Computed values

compound  system  functional  remark  ΔBE(Al 2p3/2) vs. the substrate peak [eV]
bare amorphous Al2O3 substrate  surface Al atom (bonded to 3 O, and to F of the adsorbate; 0.6 Å below the adsorbate-free surface's top heavy atom) beside reacted HF (split into F (on Al) and H (on O)), coverage 0.90 per nm²  PBEsol ΔSCF on r2SCAN+rVV10 geometries  its lab check passed, but had no case like this; one small patch, and a learned potential made the glass; other products may be lower  0.49